First-principles data

An As_i center in As1 Cd2 Na3 O6 (space group C2/m) (at the chemical potential limit most favorable to the defect) was studied in r²SCAN with HSE06 band edges, where its defect formation energy E^f for a mid-gap Fermi level equals 0.81 eV.

Within r²SCAN with HSE06 band edges, an Al_Hf center in B6 Hf1 O18 Sr7 (space group R-3) (at the chemical potential limit most favorable to the defect) (remark: further charges may be stable) is found to have a defect formation energy E^f for a mid-gap Fermi level of -0.62 eV.

Within r²SCAN with HSE06 band edges, Ti on Ge's site in Ti3GeO8 (space group C222) (in the growth that favours it most) (remark: Its formation energy is below zero at every Fermi level, so either the crystal takes up this defect in bulk, or a competing phase that would limit it isn't listed) is found to have a defect formation energy E^f for a mid-gap Fermi level of -0.39 eV.

Within r²SCAN with HSE06 band edges, a Mn_Ga center in ordered In1.5Ga0.5O3 (space group R-3) (3a site (0, 0, 0), most favorable growth conditions for the defect) (remark: further charges may be stable) is found to have a defect formation energy E^f for a mid-gap Fermi level of -1.16 eV.

Within r²SCAN with HSE06 band edges, Nb on Zr's site in monoclinic ZrO2 (space group P21/c) (in the growth that favours it most) is found to have a defect formation energy E^f for a mid-gap Fermi level of -0.87 eV.

Within r²SCAN+rVV10 with HSE06 band edges, an O_F center in F5 Ga1 In2 (space group C2/c) (at (0, 0.84, 0.25), Wyckoff 4e, for the growth condition that minimizes the defect's E_f) is found to have a defect formation energy E^f for a mid-gap Fermi level of 0.38 eV.

F on S's site in Y4N2S3 (space group Pnnm) (site 4g at 0.3 0.8 0, in the growth that favours it most) was studied in r²SCAN with HSE06 band edges (remark: further charges may be stable), where its defect formation energy E^f for a mid-gap Fermi level equals 0.19 eV.

Cr on Zn's site in ZnInGaO4 (space group R3m) (in the growth that favours it most) was studied in r²SCAN with HSE06 band edges, where its defect formation energy E^f for a mid-gap Fermi level equals -1.06 eV.

A W_i center in ceria (CeO2) (space group Fm-3m) (at the chemical potential limit most favorable to the defect) was studied in r²SCAN with HSE06 band edges (remark: further charges may be stable), where its defect formation energy E^f for a mid-gap Fermi level equals -0.66 eV.

Within r²SCAN with HSE06 band edges, an Al_In center in Ag2 Al1 In1 O4 (space group P-3m1) (in equilibrium with the host's decomposition products) (remark: Its formation energy is below zero at every Fermi level, so either the crystal takes up this defect in bulk, or a competing phase that would limit it isn't listed) is found to have a defect formation energy E^f for a mid-gap Fermi level of -0.64 eV.

Within r²SCAN with HSE06 band edges, a K_i center in Be1 K1 O4 P1 (space group Pna21) (at the chemical potential limit most favorable to the defect) (remark: further charges may be stable) is found to have a defect formation energy E^f for a mid-gap Fermi level of 1.15 eV.

Within r²SCAN with HSE06 band edges, a Na_K center in K1 Na1 O5 Sm1 Ta1 (space group P4/nmm) (at the chemical potential limit most favorable to the defect) is found to have a defect formation energy E^f for a mid-gap Fermi level of 0.59 eV.